Simulation summary

* Li1 Mg1 in Cmme, No. 67, 2 + 2 superlattice: GGA-PBEsol avg. distance from Li to its 12 NNs 3.069 angstrom